r2SCAN+rVV10 run on SrOs2O8 (C2/m), 189Os Mössbauer spectrum finished: signed quadrupole coupling constant (QCC) of Os = 7.32 mm/s, electric field gradient (EFG) V_zz at osmium nuclei = 10.3 ×10²¹ V/m², η_Q(Os) = 0.10
HSE06 hybrid DFT run on RhSnS (P21/c), rhodium vacancy defect finished: ε(+1/0) − E_v = 0.13 eV, E_c − ε(+1/0) = 0.43 eV
r2SCAN meta-GGA run on Ir2AgZn9 (P4/mmm), 193Ir Mössbauer effect finished: quadrupolar splitting for Ir = -0.19 mm/s
r2SCAN meta-GGA run on Ba2Ir2In (Immm) finished: electric field gradient (EFG) V_zz at iridium nuclei = -12.0 ×10²¹ V/m², η_Q(Ir) = 0.87
r2SCAN meta-GGA run on Ba2IrO4 (I4/mmm) finished: electric field gradient (EFG) V_zz at iridium nuclei = -16.6 ×10²¹ V/m², η_Q(Ir) = 0.00
r2SCAN+rVV10 run on Cmcm indium phosphate (011) on top of P4/nmm tungsten trioxide (001) finished: work of separation (WoS) = 0.66 J/m2
r2SCAN+rVV10 run on I41md niobium arsenide (001) on top of P-3m1 BaMg2Bi2(0001) finished: shortest nearest-neighbor distance across the interface = 2.69 Å
G0W0 from HSE06 run on KAg2SbS4 (I-42m), lattice parameters and atomic positions from r2SCAN+rVV10 finished: calculated direct gap E_g^dir = 2.78 eV
r2SCAN meta-GGA run on Sr2Ca6RhAg (Fm-3m) finished: electric field gradient (EFG) V_zz at strontium nuclei = 0.00 ×10²¹ V/m², electric field gradient (EFG) V_zz at calcium nuclei = -3.50 ×10²¹ V/m², η_Q(Ca) = 0.00, Ca quadrupolar coupling constant C_Q (absolute value) = 3.45 MHz, highest ν_NQR(Ca) = 0.739 MHz, electric field gradient (EFG) V_zz at rhodium nuclei = 0.00 ×10²¹ V/m²
r2SCAN with HSE06 band edges run on Ba2TiSnO6 (Fm-3m), tin antisite on the barium site, at the defect's most favorable μ limit (remark: further charges may be stable) finished: midgap formation energy = 1.25 eV
r2SCAN with spin–orbit coupling run on Ba3Te2Se (P-3m1), p-type carriers finished: max. power factor/τ (Seebeck magnitude ≥ 100 μV/K, T = 300 K) = 5.5 ×10¹⁰ W/(m K² s)
r2SCAN meta-GGA run on Ba2Pt6ZnB (R-3m) finished: electric field gradient (EFG) V_zz at platinum nuclei = -21.5 ×10²¹ V/m², η_Q(Pt) = 0.07
r2SCAN meta-GGA run on Ru5Pt4 (I4/mmm) finished: electric field gradient (EFG) V_zz at platinum nuclei = -2.38 ×10²¹ V/m², η_Q(Pt) = 0.96
r2SCAN meta-GGA run on Sc4AuAl3 (P4/mmm), 197Au Mössbauer spectrum finished: quadrupolar splitting for Au = -0.54 mm/s, electric field gradient (EFG) V_zz at gold nuclei = -5.10 ×10²¹ V/m², η_Q(Au) = 0.00
r2SCAN meta-GGA run on Sc2MgFeC (P4/mmm) finished: mean spins by Hirshfeld partitioning (Fe) = 2.00 μB
r2SCAN meta-GGA run on ordered YPd2Ge0.5Si1.5 (P-4m2) finished: elastic tensor component C12 = 82.4 GPa, elastic tensor component C44 = 47.7 GPa
r2SCAN meta-GGA run on Pt4GaSb (P4/mmm) finished: electric field gradient (EFG) V_zz at platinum nuclei = 17.7 ×10²¹ V/m², η_Q(Pt) = 0.42
HSE06 hybrid DFT run on K6CdF12 (R-3) finished: calculated band gap = 0.6 eV
r2SCAN with HSE06 band edges run on Ba3Ti2O7 (Fmm2), interstitial Ba, in the growth that favours it most (remark: further charges may be stable) finished: midgap formation energy = 2.21 eV
r2SCAN meta-GGA run on Ca2AuAl (P21/m) finished: electric field gradient (EFG) V_zz at gold nuclei = -18.0 ×10²¹ V/m², η_Q(Au) = 0.69, Au quadrupolar coupling constant C_Q (absolute value) = 238 MHz, highest ν_NQR(Au) = 128 MHz
r2SCAN meta-GGA run on Ca2Rh3PtSb4 (P-4m2) finished: electric field gradient (EFG) V_zz at platinum nuclei = 4.31 ×10²¹ V/m², η_Q(Pt) = 0.00
HSE06 with spin–orbit coupling run on LaNb3O9 (P21/m), p-type carriers (remark: The holes are so heavy that they may hop rather than move in bands, which the calculation assumes) finished: peak thermoelectric power factor per relaxation time at 300 K = 18 ×10¹⁰ W/(m K² s), peak thermoelectric power factor per relaxation time at 600 K = 25 ×10¹⁰ W/(m K² s), peak thermoelectric power factor per relaxation time at 900 K = 27 ×10¹⁰ W/(m K² s)
r2SCAN+rVV10 run on palladium(001) bonded to dimolybdenum carbide (101) finished: interfacial cleavage energy = 3.88 J/m2, work of adhesion (capped at twice the metal surface energy) = 3.88 J/m2, contact angle (CA) = 32 degrees
r2SCAN with spin–orbit coupling run on MnCo2Pt8 (C2/m) finished: Mn orbital moment for magnetization along [0.38 0 1] = 0.040 μB, Co orbital moment for magnetization along [0.38 0 1] = 0.078 μB, Mn orbital moment for magnetization along [−0.55 0 1] = 0.027 μB, Co orbital moment for magnetization along [−0.55 0 1] = 0.048 μB
r2SCAN with HSE06 band edges run on MgSn(BO3)2 (R-3), Sn on Mg's site, in the growth that favours it most (remark: further charges may be stable) finished: midgap formation energy = -0.02 eV
r2SCAN+rVV10 run on I-42d SiO2(100) on C2/c LiTa3O8(110) finished: work of separation (WoS) = 1.85 J/m2, dipole-induced potential shift at the interface = -0.51 eV
r2SCAN+rVV10 run on KTlHg2Cl6 (C2/c) finished: electric field gradient (EFG) V_zz at mercury nuclei = -39.7 ×10²¹ V/m², η_Q(Hg) = 0.39, Hg quadrupolar coupling constant C_Q (absolute value) = 371 MHz, highest ν_NQR(Hg) = 190 MHz
r2SCAN meta-GGA run on Ba8Mg2Au (C2/m) finished: Au quadrupolar coupling constant C_Q (absolute value) = 170 MHz, highest ν_NQR(Au) = 87.4 MHz
r2SCAN+rVV10 with HSE06 band edges run on ordered Hg0.5Zn0.5Te (P-4m2), mercury self-interstitial, at the defect's most favorable μ limit (remark: further charges may be stable) finished: ΔE_f(q = +2) with the Fermi energy at the VBM = 0.54 eV
HSE06 with spin–orbit coupling run on Heusler LiAg2In, p-type carriers finished: thermoelectric power at 600 K and a carrier density of 1e+18 cm⁻³ = 1 μV/K, thermoelectric power at 600 K and a carrier density of 1e+19 cm⁻³ = 1 μV/K, thermoelectric power at 600 K and a carrier density of 1e+20 cm⁻³ = 1 μV/K, thermoelectric power at 600 K and a carrier density of 1e+21 cm⁻³ = 0 μV/K
r2SCAN with spin–orbit coupling run on SrGa12O19 (P63/mmc), p-type carriers finished: thermoelectric power at 600 K and a carrier density of 1e+18 cm⁻³ = 728 μV/K, thermoelectric power at 600 K and a carrier density of 1e+19 cm⁻³ = 530 μV/K, thermoelectric power at 600 K and a carrier density of 1e+20 cm⁻³ = 334 μV/K, thermoelectric power at 600 K and a carrier density of 1e+21 cm⁻³ = 155 μV/K
r2SCAN meta-GGA run on ZrOsP (P-62m) finished: Os quadrupolar coupling constant C_Q (absolute value) = 23.2 MHz, highest ν_NQR(Os) = 11.8 MHz